DFT results

cubic palladium diselenide | r2SCAN | density of states within about 0.4 eV of the Fermi level 0.535 states/eV per atom
ScAlN2 (space group R-3m), (11-20) surface, 7.6 Å film | PBE | mean distance to the nearest neighbour 2.022 Å | distance between the film's outermost nuclei 6.193 Å | shortest distance between two atoms 1.947 Å